Calculated properties

r²SCAN+rVV10 gives NpSe3 (space group P21/m, no. 11) a volume of 27.1 Å³/atom. DFT-r2SCAN predicts that ordered MgTe0.25Se0.5S0.25 (space group P-4m2, no. 115) has a density of 3.19 g/cm³, an energy above competing phases of 33 meV/atom and a cohesive energy of 3.53 eV/atom. DFT-r2SCAN gives a (001) slab of Sn4MgSr23O32 (space group Cmmm, no. 65) a surface energy of 0.60 J/m2. r²SCAN+U+rVV10 gives Cr8CoMg3F48 (space group P-1, no. 2) (remark: the magnetic order is undecided) a largest atomic moment of 3.11 μB, a magnetisation of 0.08 T, a size of the spin polarisation at Fermi level of 100 % and a lead of parallel spins over the best other order of -5 meV per magnetic atom. DFT-r2SCAN gives InAg4Mg (space group C2/m, no. 12) a shear modulus of 19 GPa and a Young's modulus of 52 GPa. DFT-r2SCAN gives BeY5S4 (space group I4/m, no. 87) a volume of 21.5 Å³/atom. a calculation of effective masses (r²SCAN on HSE06's structure, without spin-orbit coupling) predicts that Cu2BaGeS4 (space group P3121, no. 152) has a holes' distance to the next band at their edge of 0.05 eV. r²SCAN+rVV10 gives ScCuBa2O4 (space group P4/mmm, no. 123) a net moment of 0.00 μB/atom. HSE06 with spin-orbit coupling where it matters, at 300 K gives BaSiO3 (barium metasilicate) (space group P212121, no. 19) a density-of-states mass of the electrons in HSE06 of 0.44 mₑ. DFT-r2SCAN gives Rh5Sc2Si (space group Cmmm, no. 65) a volume of 14.5 Å³/atom. DFT-r2SCAN gives In2Mg2Sr (space group I4/mmm, no. 139) a density of 4.34 g/cm³, an energy above competing phases of -10 meV/atom, a cohesive energy of 2.39 eV/atom and a states at Fermi level of 0.51 per eV per atom. DD-r²SCANH predicts that beta-calcium pentafluoroaluminate has an excess of the least direct gap over the band gap by DD-r2SCANH of 0.00 eV. DFT-r2SCAN predicts that cobalt(II) aluminate spinel has a density of 4.43 g/cm³, an energy above competing phases of -12 meV/atom and a cohesive energy of 6.04 eV/atom. Experiment gives it a density of 4.37 g/cm³ (cubic). r²SCAN+rVV10 predicts that eulytite (bismuth orthosilicate) has a mean electron mass of 2.27 m_e. r²SCAN+rVV10 gives SnPb4S5 (space group R-3m, no. 166) an energy of formation of -0.62 eV/atom. RPBE gives the (112) surface of Mg2Ag5Al (space group P4/mmm) (slab: large) an adsorption energy of O by RPBE of -0.557 eV. r²SCAN (on a learned potential's structures, which DFT didn't relax again where its forces were small, with any size correction from that potential's own relaxations) gives σ-Ta2Al (space group P42/mnm) (ion: Ta, by: vacancy, directions: 1) (remark: here with no correction for the supercell's size) a migration barrier for Ta by vacancies along the easiest path of 1.04 eV. DFT-r2SCAN gives Be8MoGe4Si3P16 (space group I-4, no. 82) (remark: the magnetic order is undecided) a net moment of 0.06 μB/atom. HSE06 with spin-orbit coupling where it matters, averaged at 300 K, over all directions predicts that Ag2Al2Te3Se (space group C2) has a mean hole mass in HSE06 of 0.52 mₑ. DFT-r2SCAN predicts that a (015) slab of AgCu9 (space group Pmmm, no. 47) has a work function of 4.79 eV. DFT-HSE06 predicts that InHgCuTe3 (space group C2221, no. 20) has a theoretical least direct gap of 0.60 eV. DFT-r2SCAN predicts that double perovskite OsNiCa2O6 has a density of 6.27 g/cm³, an energy above competing phases of -30 meV/atom, a cohesive energy of 5.49 eV/atom and a states at Fermi level of 0.20 per eV per atom. the study of a defect (r²SCAN, against HSE06's band edges) gives substitutional Ru on the Ta site in ferroelectric lithium metatantalate (space group R3c, no. 161) a defect's formation energy in mid-gap, under the growth that favours it of 0.62 eV. DFT-r2SCAN predicts that Bi2RhLi (space group Cmcm, no. 63) has an energy of formation of -0.26 eV/atom.